DFT results

a Si dangling bond (backed by three C) with added OH near the interface of SiO2 on the polar faces of 4H-SiC (model 3), 0.7 Å into the 4H-SiC from interface 1, the Si face, (0001), of 4H-SiC against SiO2 | r2SCAN (remark: one site in one model; shallow levels aren't counted; a lower structure may be missing; its depth differs with its charge) | equilibrium defect charge for any Fermi-level position in the band gap of 4H-SiC 0.00 e